Computed values

r2SCAN meta-GGA predicts that Ca2NbSnO6 (space group I4/m) (at 5 GPa) has a lattice constant a of 5.538 Å, a lattice constant c of 8.042 Å, a density of 5.221 g/cm³, a mean distance to the nearest neighbour of 2.097 Å, a shortest distance from Nb to its first shell of neighbours of 1.970 Å and a longest distance from Nb to its first shell of neighbours of 2.039 Å.